DFT results

We ran PET-OMAD-S (machine-learned potential) on HfTa4C5 (tetratantalum hafnium pentacarbide) (R-3m, no. 166) (+1% biaxial strain in the (0001) plane) and found that its strain-induced change in total energy is 3.236 meV per atom and its mean in-plane normal stress in the tension-positive convention is 4.609 GPa.
We ran PBE+D3(BJ) on ordered MoSe1.5Te0.5 (P3m1, no. 156) (-3% biaxial strain in the (0001) plane, other dimensions held) and found that its strain-induced change in total energy is 26.88 meV per atom and its mean in-plane normal stress in the tension-positive convention is -7.222 GPa.
We ran DFT-PBEsol on LiAu2 (P-3m1) (+3.6% biaxial strain in the (0001) plane) (remark: doubtful) and found that its strain-induced change in total energy is 32.45 meV per atom.
We ran DFT-PBEsol on ordered Ba0.5Sr0.5TiO3 (P4/mmm, no. 123) (-0.75% biaxial strain in the (100) plane) and found that its strain-induced change in total energy is 1.684 meV per atom and its mean in-plane normal stress in the tension-positive convention is -2.873 GPa.
When ordered Mg0.5Zn0.5S0.25Te0.75 (Pm, no. 6) (-0.8% biaxial strain in the (001) plane) is calculated with PET-OMAD-S (machine-learned potential), the strain-induced change in total energy is 0.863 meV per atom and the mean in-plane normal stress in the tension-positive convention is -0.637 GPa.
When ordered Hf0.5Zr0.5GeO4 (I-4, no. 82) (-4.5% biaxial strain in the (001) plane) is calculated with DFT-PBE (remark: doubtful), the strain-induced change in total energy is 66.36 meV per atom.
We ran PET-OMAD-S+D3(BJ) (machine-learned potential) on InGa3Se4 (Cm) (+2.25% uniaxial strain along [100], other dimensions held) and found that its strain-induced change in total energy is 1.771 meV per atom and its stress along the uniaxial loading direction (positive for tension) is 0.979 GPa.
We ran DFT (LDA) on ordered Mg0.25Zn0.75O (P3m1, no. 156) (+1% biaxial strain in the (0001) plane, other dimensions held) and found that its strain-induced change in total energy is 2.504 meV per atom and its mean in-plane normal stress in the tension-positive convention is 3.394 GPa.